Computed values

formula & symmetry & method & maximum principal-axis Born charge Z* for Ti [e] \\
\hline
Ti₈O₁₃ & R3̄ & derived from Berry phases for the Born charges (r²SCAN+U) & 6.69 \\